Simulation summary

1. trigonal FOY, phosphorus interstitial defect (P(i)): r²SCAN (remark: this charge state isn't settled) distance from the P atom to its nearest neighbour, O (charge +5) 1.53 Å, distance from the P atom to its nearest neighbour, O (charge +3) 1.60 Å, distance from the P atom to its nearest neighbour, O (charge +1) 1.69 Å, distance from the P atom to its nearest neighbour, O (charge -1) 1.70 Å, distance from the P atom to its nearest neighbour, Y (charge -3) 2.45 Å
2. wurtzite InN in P6_3mc, hydrogen-for-nitrogen substitution (HN), direction-averaged, q = +2, n_def = 1e20 cm⁻³, carrier-phonon scattering not included: HSE06 (partly with r2SCAN force constants) + T-matrix and Boltzmann transport (remark: the same calculation in r2SCAN missed its lab check on dopants that give free carriers; rough, as an atom is too loosely held to be harmonic) lattice thermal conductivity at 300 K (with only the defect's mass change) 130 W/(m K)